Computed values

MoVS₃Se [No. 25], neutral S on the Se site, 24-atom cell by r2SCAN -> electronic DOS in a window of about ±0.4 eV centered on the Fermi energy 0.490 states/eV per atom
FeIr9Rh2 [P4/mmm], Pt substituting for Rh, 1 in 8 by r2SCAN+rVV10 -> electronic DOS in a window of about ±0.4 eV centered on the Fermi energy 1.000 states/eV per atom, spin polarization around the Fermi energy 9.27 %, M_tot per cell 14.45 μB, highest spin magnetic moment among all atomic sites 3.272 μB
MgScZn3 [P21/m] by HSE06 -> electronic DOS in a window of about ±0.4 eV centered on the Fermi energy 0.379 states/eV per atom
CaLa₃Se₄ [No. 65], neutral native Se interstitial, 32-atom cell by PBEsol -> electronic DOS in a window of about ±0.4 eV centered on the Fermi energy 0.442 states/eV per atom
InAl₂ [No. 164], Cd substitutional on Al, 1 in 18 by r2SCAN -> electronic DOS in a window of about ±0.4 eV centered on the Fermi energy 0.384 states/eV per atom
MgPd₂Ga [No. 225] by LAK -> electronic DOS in a window of about ±0.4 eV centered on the Fermi energy 0.375 states/eV per atom
Zr₅AlSn₃ [No. 193], neutral native Sn interstitial, 36-atom cell by r2SCAN+rVV10 -> electronic DOS in a window of about ±0.4 eV centered on the Fermi energy 0.552 states/eV per atom
TaNbW₄Mo₂ [No. 115], Zr substitutional on W (site 1 of 3), 25% Zr by v2-sregTM -> electronic DOS in a window of about ±0.4 eV centered on the Fermi energy 0.762 states/eV per atom
Pt₂B [No. 194] by r2SCAN+D3(BJ) -> electronic DOS in a window of about ±0.4 eV centered on the Fermi energy 0.464 states/eV per atom
L12 Fe₃Ge by r2SCAN -> electronic DOS in a window of about ±0.4 eV centered on the Fermi energy 0.466 states/eV per atom, spin polarization around the Fermi energy -4.43 %, Voigt–Reuss–Hill shear modulus 72.99 GPa, E_VRH 190.8 GPa, elastic constant C11 217.0 GPa, elastic constant C12 138.5 GPa
WC-type NbN, As substitutional on Nb, 1 in 18 by r2SCAN+SOC -> electronic DOS in a window of about ±0.4 eV centered on the Fermi energy 0.119 states/eV per atom
Hf₂Ti₆C₅ [No. 8], Ta substitutional on Hf (4-fold site), 1 in 4 by vdW-DF3-opt2 -> electronic DOS in a window of about ±0.4 eV centered on the Fermi energy 0.474 states/eV per atom
MnPd₃ [No. 194], neutral C interstitial, 24-atom cell by r2SCAN -> electronic DOS in a window of about ±0.4 eV centered on the Fermi energy 0.663 states/eV per atom, spin polarization around the Fermi energy -13.88 %, M_tot per cell 27.3 μB, highest spin magnetic moment among all atomic sites 4.268 μB
Y2Fe2Ga [P2/m] by LDA -> electronic DOS in a window of about ±0.4 eV centered on the Fermi energy 0.972 states/eV per atom
Ca₂IrRhGe₄ [No. 38], Bi substitutional on Ge (next to 1 Ge, 2 Ir and 1 Rh), 1 in 16 by r2SCAN+SOC -> electronic DOS in a window of about ±0.4 eV centered on the Fermi energy 0.403 states/eV per atom
Sc₄PdNi₂Cu [No. 166] by AM05 -> electronic DOS in a window of about ±0.4 eV centered on the Fermi energy 0.735 states/eV per atom